DFT results

Task: estimate the DFT (r2SCAN) result for substitutional copper on the hafnium site in baddeleyite-type HfO2 (M_tot = 1 μ_B at q = 0, M_tot = 2 μ_B at q = -1, metastable state at q = -1) (remark: the same atoms are lower as another defect; a lower electronic state was found; such values missed their lab check).
Answer: lattice relaxation energy in charge state -1, starting from the relaxed structure of charge state 0 1.61 eV

Q: What does transition-state theory on optB88-vdW//r2SCAN+rVV10 give for (cyclopentadienyl)tris(dimethylamido)hafnium adsorbed on a full inhibitor layer of benzotriazole (bound by benzotriazole + NH2* → C6H4N3* + NH3; 3.4 per nm²), less one molecule per cell, on amorphous Si3N4 with 4.3 NH2 and 4.3 NH per nm² (1.16 nm² cell) (remark: not checked against measurements; one patch of a glass that a learned potential made; the slab has a lower form; with estimated vibrations)?
A: The activation energy of non-dissociative desorption at 250 °C (Arrhenius) is 1.13 eV, the log10[k_des,mol (s⁻¹)] at 150 °C is 5.6, the log10[k_des,mol (s⁻¹)] at 250 °C is 8.2 and the log10[k_des,mol (s⁻¹)] at 350 °C is 10.0.

Q: What does r2SCAN+rVV10 give for a free-standing (0001) film of 4 cation layers cut from hexagonal (P-3m1) La2O3 (indexed using lattice constants 3.9 × 3.9 × 6.1 Å, uncoated, variable-cell relaxation in plane, as-cut area basis) (remark: not checked against measurements)?
A: The effective co-ordination number of cation layer 1, counting inwards from each face and averaging the two is 4.7 and the effective co-ordination number of cation layer 2, counting inwards from each face and averaging the two is 5.9.

Q: What does DD-PBE0 give for H_i in a-Ga-Zn-O (Ga:Zn = 1:1) (mean over sites, E_F = E_c, versus ½H2) (remark: a learned potential made the glass; not checked against measurements; some of its traps are shallow in r2SCAN, and may ionise in a larger cell)?
A: The defect formation energy E^f[X^q] for q = -1 is -0.18 eV.

Q: What does PW6B95-D3(BJ)//ωB97X-D3(BJ) give for the product complex of the gas-phase protolysis Ir(EtCp)(chd) + N2H4 → Ir(NH2NH)(chd) + EtCpH (singlet; EtCpH: 1-ethylcyclopentadiene, chd: 1,3-cyclohexadiene) (remark: not checked against measurements)?
A: The enthalpy change from the free reactants at 298 K is 96.6 kJ mol⁻¹.

Q: What does PBE0-D3(BJ)//ωB97X-D3(BJ) give for the gas-phase dissociative electron attachment e⁻ + MoCl5(NHMe2) → MoCl4(NHMe2)⁻ + Cl (remark: not checked against measurements)?
A: The thermodynamic energy threshold E_thr at 0 K is -0.83 eV.

Q: What does BEEF-vdW on rescaled rev-vdW-DF2 geometries give for I_Si in TiSi2(111) (C54 phase, Si termination, depth 0.6 Å) (cell edges a₀ < b₀ < c₀, I sits off the site in the optimized structure) (remark: the same calculation in rev-vdW-DF2 missed its lab check on pure metals; the clean surface is partly reconstructed)?
A: The E_sub (I from HI(g) − ½H2(g), Si to Si(s)) is -0.64 eV and the energy of segregation from the corresponding site 4.4 Å deep to this site (negative if favorable) is -3.57 eV.

Task: estimate the DFT (r2SCAN) result for an O atom (bonded to 3 In; 4.00 Å from the defect) at interstitial H (charge -1; as a hydroxyl; nearest metals Zn at 2.5 Å, Zn at 2.5 Å, In at 2.6 Å, In at 2.9 Å and In at 3.0 Å) in amorphous In-Ga-Zn oxide (In:Ga:Zn = 4:2:3) (remark: not checked against measurements; a learned potential made the glass; it may ionize in a larger cell; metals trap two of the electrons, and in HSE06 such forms are almost never as stable as charge +1; without the cell's charged background, about 0.2 eV higher per unit of positive charge; with the core hole its sign may differ).
Answer: initial-state O 1s core-level binding energy shift relative to the O average in the defect-free film -0.42 eV and initial-state chemical shift of the O 1s XPS binding energy from the same atom's defect-free value -0.35 eV

Q: What does r2SCAN+rVV10 give for a free-standing (111) slab of polar orthorhombic (Pca21) Hf0.5Zr0.5O2 with 5 cation layers ([001] polar axis, Hf and Zr on alternating atomic planes, coverage per 45 Å² of 1 OH⁻ (positive face) and 1 H⁺ (negative face)) (remark: not checked against measurements)?
A: The average cation–OH bond length for 2-fold coordinated OH on the negative polar surface is 2.20 Å and the mean Bader charge of μ_2-OH on the face at the negative end of the polarization is -0.71 e.

Q: What does RPBE on r2SCAN geometries give for a struck Al lattice atom in Al2O3 (corundum-type, single 88.7 eV recoil event in a cell of 190 atoms at 0 K, primary knock-on atom bonded to 6 O, launched ~3° off [10-10] and 37° off the vector to a bonded neighbour, aimed to miss the Al atom 2.7 Å ahead by 0.6 Å) (remark: not checked against measurements)?
A: The stored energy of the relaxed damage is 7.86 eV.

Task: estimate the B2GP-PLYP-D3(BJ)//ωB97X-D3(BJ) result for the gas-phase ion-pair formation e⁻ + BCl(NEtMe) → B(NEtMe)⁺ + Cl⁻ + e⁻ (remark: not checked against measurements).
Answer: thermodynamic energy threshold E_thr at 0 K 8.24 eV

Q: What does DFT (r2SCAN) give for Al self-diffusion along the Σ11 (113)[1-10] symmetric tilt grain boundary in fcc Al (remark: this method missed its lab check; may depend on the cell's width)?
A: The change in diffusion activation energy from bulk to boundary (direction of lowest activation energy) is -0.60 eV.

Q: What does DFT (r2SCAN) give for H_i in a-In-Zn-O (In:Zn = 1:3) (-1 charge state, H–Zn and H–In bond lengths 1.61 and 1.87 Å, shortest H···O distance 2.42 Å) (remark: a learned potential made the glass; this method's wavenumbers just missed their lab check)?
A: The highest-frequency H vibrational mode (harmonic) is 1642 1/cm and the Bader charge on H is -0.40 e.

Task: estimate the LAK on r2SCAN geometries result for an O atom (neighbours Ga at 1.81 Å (which has 3 O), Ga at 1.89 Å (4 O), In at 2.20 Å (5 O); 3.29 Å from the defect) at an O vacancy (charge +1; the missing O was bonded to 2 In and 1 Ga; nearest metals In at 1.8 Å, Ga at 2.0 Å, Zn at 3.0 Å, In at 3.1 Å and Ga at 3.4 Å) in InGaZnO4 in a low-density amorphous state at 4.75 g/cm³ (remark: a learned potential made the glass; this form is never the stable one in HSE06).
Answer: site-projected s spin magnetisation (PAW sphere) 0.003 electrons and p-projected spin density integrated over the atomic PAW sphere 0.061 electrons

Task: estimate the DFT-LDA result for Pca2_1 Hf0.5Zr0.5O2:(La,Ga) with 6.25% La and 6.25% Ga on the cation sublattice and 3.12% charge-compensating V_O on the O sublattice (0 GPa, Hf14Zr14La2Ga2O62 quasirandom supercell, single configuration, single domain, 1-axis on the long axis, 3-axis on the polarization vector as defined from cubic fluorite) (remark: not checked against measurements).
Answer: piezoelectric strain constant d33 -3.3 pm/V, piezoelectric strain constant d31 0.3 pm/V, piezoelectric strain constant d32 -2.8 pm/V, piezoelectric strain constant d15 -0.4 pm/V, piezoelectric strain constant d24 6.4 pm/V and film piezoelectric modulus d33,f under substrate clamping, along c -4.26 pm/V

Q: What does r2SCAN molecular dynamics give for one impact of a neutral 48 eV Ar atom on (0001) surface of graphite (θ = 0° from the surface normal, impact parameters b_1 = 0.70 Å and b_2 = 0.72 Å (both top-layer C), T_slab = 0 K, depth = 0 at the topmost host atom, negative above) (remark: one trajectory, not a mean)?
A: The lattice kinetic energy of the slab at time 34.9 fs is 16.64 eV, the lattice kinetic energy of the slab at time 70.6 fs is 13.13 eV, the lattice kinetic energy of the slab at time 102.9 fs is 9.25 eV, the lattice kinetic energy of the slab at time 113.1 fs is 11.80 eV, the lattice kinetic energy of the slab at time 122.9 fs is 17.96 eV and the lattice kinetic energy of the slab at time 141.9 fs is 18.74 eV.

Task: estimate the r2SCAN+rVV10 result for the etch step Cl2(g) → Cl (on 1 As) + Cl (on 1 Ga) (Cl2 breaking its Cl-Cl bond) on clean GaAs(110) (cell area 1.35 nm²).
Answer: vibrational zero-point correction to ΔE‡, relative to the first structure on the path -0.01 eV, ZPE correction to the transition-state energy (vs. separated reactants) 0.00 eV and ΔE_ZPE for the reaction, from isolated reactants to product 0.03 eV

Task: estimate the rev-vdW-DF2 result for Ge in place of one Ni atom 1.7 Å below the ferromagnetic Ni(100) surface (remark: this method missed its lab check on pure metals).
Answer: substitution energy of Ge for Ni relative to solid Ge and ferromagnetic bulk Ni -0.80 eV and energy of segregation from the corresponding site 5.2 Å deep to this site (negative if favorable) 0.09 eV

Q: What does ωB97X-D3(BJ) give for gaseous CuH(acac)⁺ (singlet, rearranged, cation of: (acetylacetonato)hydridocopper)?
A: The closest Cu-H distance is 2.795 Å and the closest Cu-O distance is 1.938 Å.

Task: estimate the RPBE ΔSCF on r2SCAN+rVV10 geometries result for a surface Ru atom (bonded to 6 Al and 4 Ru, and to Si of the adsorbate; level with the adsorbate-free surface's top heavy atom) beside intact adsorbed Si(OEt)4 on clean RuAl(110) (adsorbate coverage of 1.00 per nm²) (remark: its lab check passed, but had no case like this; at best metastable, as a reacted form is lower).
Answer: Ru 3d5/2 CLS relative to the substrate component 0.05 eV

Q: What does ωB97M-V/SMD//B3LYP-D4 give for the aqueous oxidation of the Si-Si bond of SiHF2-SiH3 (a cluster model of silicon) by HO2⁻ (3 further explicit waters, etchant at 1 mol/L, multistep oxidation) (remark: this method missed its lab check)?
A: The E_elec(PC) rel. to isolated reactants is -676.2 kJ mol⁻¹.

Q: What does ωB97M-V//ωB97X-D3(BJ) give for gaseous RhOF⁺ (doublet, cation of: fluorooxorhodium)?
A: The quartet-state electronic energy with respect to the doublet state is 0.53 eV.

Q: What does RPBE//PBE0-D3(BJ) give for the gas-phase reaction MoOF4 → MoF4 + O (remark: not checked against measurements)?
A: The enthalpy of reaction at 298 K is 613.1 kJ mol⁻¹.

Q: What does DFT (r2SCAN) give for Ir (space group Fm-3m, cubic) (compressed along the [111] axis, cell otherwise free to relax)?
A: The compressive true stress σ_true at 0.8% compressive strain is 5.51 GPa, the compressive true stress σ_true at 2% compressive strain is 14.3 GPa, the compressive true stress σ_true at 4% compressive strain is 30.3 GPa, the compressive true stress σ_true at 6% compressive strain is 47.6 GPa and the compressive true stress σ_true at 8% compressive strain is 66.0 GPa.

Q: What does PBE0-D3(BJ)//ωB97X-D3(BJ) give for the gas-phase DI channel e⁻ + PdOF → 2e⁻ + PdO⁺ + F (remark: not checked against measurements)?
A: The thermodynamic energy threshold E_thr at 0 K is 12.61 eV.

Task: estimate the r2SCAN+rVV10 result for polar orthorhombic (Pca21) HfO2 with Si on 6.25% of the cation sites ((111) film at +1% biaxial strain, one quasi-random Hf30Si2O64 cell, uniform polarization reversal with the polar and spacer layers swapping roles).
Answer: volume per cation at the transition state 34.42 Å^3 and computed electronic band gap (at the transition state) 5.34 eV

Task: estimate the hybrid DFT (HSE06) result for hydrogen ad-atom on a single freestanding sheet of 2H-phase WTe2 (remark: the same atoms are lower as another defect; not checked against measurements).
Answer: E_f(q = 0), H2 gas reference 1.85 eV

Q: What does optB88-vdW//rev-vdW-DF2 give for AlH3(N(CH3)3) on the (110) surface of molybdenum (remark: the same calculation in rev-vdW-DF2 missed its lab check on binding energies; some starts fell apart, so it may be short-lived)?
A: The ΔG of adsorption at 200 °C and a pressure of 10 Pa, harmonic adsorbate model is -2.09 eV, the ΔG of adsorption at 300 °C and a pressure of 10 Pa, harmonic adsorbate model is -1.82 eV and the ΔG of adsorption at 400 °C and a pressure of 10 Pa, harmonic adsorbate model is -1.56 eV.

Q: What does optB88-vdW//rev-vdW-DF2 give for Al–ligand bond cleavage in adsorbed Al(N(CH3)2)3Br yielding surface-bound Al(N(CH3)2)2Br and N(CH3)2 fragments on Al-terminated Al3Ti(110) (remark: this method puts whole depositions too far uphill)?
A: The ΔE_r (each adsorbed species calculated separately) is -0.86 eV.

Task: estimate the ωB97M-V without VV10//ωB97X-D3(BJ) result for gaseous In(NH2) (name: amidoindium) (remark: not checked against measurements).
Answer: mean static electronic polarizability ⟨α⟩ 8.62 Å^3

Task: estimate the PBE0-D3(BJ)//ωB97X-D3(BJ) result for the gas-phase reaction C6H5NH2 + SiH(OSiH3)3 → H2 + Si(OSiH3)3(NHC6H5) (second reactant: a molecular model of a hydride; surface modeled: silica) (remark: not checked against measurements).
Answer: ΔH‡(298 K) relative to separated reactants on the singlet surface 128.5 kJ mol⁻¹

Q: What does DFT (r2SCAN) give for an In atom (bonded to 5 O; 3.28 Å from the defect) at interstitial H (charge +1; as a hydroxyl; nearest metals Ga at 2.5 Å, Ga at 2.6 Å, In at 2.9 Å, In at 3.3 Å and Zn at 3.5 Å) in amorphous In-Ga-Zn oxide (In:Ga:Zn = 1:3:2) (remark: such values missed their lab check, which had only other elements; a learned potential made the glass; the sign means little, as η is near 1)?
A: The QCC C_Q for In-115 is 213 MHz and the asymmetry parameter η of the electric field gradient tensor is 0.93.